First-principles data

With Stillinger-Weber (force field), we obtain for Cd5 Hg1 S3 Se2 Te1 (space group Cm) (-0.8% biaxial strain in the (001) plane) an energy relative to the unstrained cell of 1.126 meV/atom and a mean in-plane stress, positive in tension of -0.835 GPa.
Calculations on Ni1 O1 Zr3 (space group Cmcm) (+0.5% uniaxial strain along [100]) with PET-MAD-S 1.6 (machine-learned potential) yield an energy relative to the unstrained cell of 0.211 meV/atom and a uniaxial stress, positive in tension of 0.860 GPa.
Calculations on SrAg3 (space group R-3m) with DFT-PBEsol yield a density of states within about 0.2 eV of the Fermi level of 0.366 states/eV per atom and a mean Fermi velocity of 8.288 10⁵ m/s.
Calculations on Co4 Fe1 Ni8 (space group C2/m) (at 2 GPa) with BEEF-vdW yield a net moment of 1.09 μB per atom.
Calculations on In4 N1 P2 Sb1 (space group P3m1) (P3m1 order with 30% unlike pairs) with DFT (LDA) (remark: doubtful: it includes the strain energy of another functional's geometry) yield an energy relative to the P3m1 order with 40% unlike pairs of 1.351 meV/atom.
Calculations on Au3 Mg4 Pb1 (space group R-3m) with DFT-r2SCAN yield a density of states within about 0.2 eV of the Fermi level of 0.306 states/eV per atom, a shear modulus (Hill average) of 21.30 GPa, a Young's modulus (Hill average) of 58.00 GPa, an elastic constant C11 of 122.0 GPa, an elastic constant C12 of 59.91 GPa and an elastic constant C13 of 52.19 GPa.
With r²SCAN+rVV10, we obtain for Mg4 Pb1 S3 Se2 (space group Imm2) (on the lattice of PbCd4S3Se2) a mean electron mass of 1.31 electron masses.
With DFT-r2SCAN, we obtain for U2Ru3Al (space group P63/mmc) an energy of formation of -0.39 eV per atom.
With DFT-r2SCAN, we obtain for Ag2 Se3 Si1 (space group Cc) a volume of 24.6 Å³ per atom.
With r²SCAN+rVV10, we obtain for rhombohedral graphite (carbon) (-1% uniaxial strain along [0001]) a mean transverse strain of -0.004 %.
With DFT-PBEsol, we obtain for Ir1 Ni3 Si4 Zr2 (space group P-4m2) an energy of formation of -0.91 eV per atom.
Calculations on Ag1 Br6 Cu1 (space group P312) with HSE12s yield a calculated band gap of 0.00 eV.
Calculations on B1 N2 Sc1 (space group P3m1) with DFT-PBEsol yield a static permittivity of 35.9.
With DFT-r2SCAN, we obtain for Ni1 Pr1 Si1 (space group P4/nmm) (remark: 4f moments left out) a density of states within about 0.2 eV of the Fermi level of 0.876 states/eV per atom and a largest spin moment on one atom of 0.000 μB.
Calculations on Si6 V1 W2 (space group Immm) (at 12 GPa) with rev-vdW-DF2 yield a density of states within about 0.2 eV of the Fermi level of 0.287 states/eV per atom.
With HSEsol, we obtain for Co5 Ni1 (space group Cmmm) (+1.6% uniaxial strain along [100], other dimensions held) a net moment of 1.73 μB per atom.
With DD-PBE0, we obtain for NaAlSe2 (space group I-42d) (-1.6% uniaxial strain along [110]) a calculated band gap of 4.28 eV.
Calculations on Al7 Co2 Ni3 Pt2 (space group P4/mmm) (on the lattice of Ir2Pt2Ni3Al7) with DFT-r2SCAN yield a density of states within about 0.4 eV of the Fermi level of 0.457 states/eV per atom, a shear modulus (Hill average) of 58.23 GPa, a Young's modulus (Hill average) of 154.8 GPa, an elastic constant C11 of 197.3 GPa, an elastic constant C12 of 115.7 GPa and an elastic constant C13 of 140.2 GPa.
With DFT-HSE06, we obtain for Np1 Pd2 Si2 (space group I4/mmm) (remark: not the ground state) a density of states within about 0.2 eV of the Fermi level of 0.454 states/eV per atom, a spin polarisation near the Fermi level of -8.25 % and a largest spin moment on one atom of 3.847 μB.
With DFT-HSE06, we obtain for Ag4 Au3 Mg2 (space group C2/m) (at 20 GPa) a calculated band gap of 0.00 eV.
Calculations on As2 Br3 Fe2 N3 (space group P1) (on the lattice of Fe2P2N3Br3) with MS0 yield a mean electron mass of 1.12 electron masses.
With DFT-PBEsol, we obtain for Ag2 Be1 Ge1 S1 Te3 (space group P1) (on the lattice of BeAg2SnTe3S) a calculated band gap of 0.33 eV.
With DFT-HSE06, we obtain for rocksaline MgWN2 (remark: doubtful: it includes the strain energy of another functional's geometry) an energy of formation of -0.98 eV per atom.
Calculations on Hf1 Nb1 S6 Sr2 (space group P4/mmm) with DFT-r2SCAN yield an energy of formation of -1.75 eV per atom.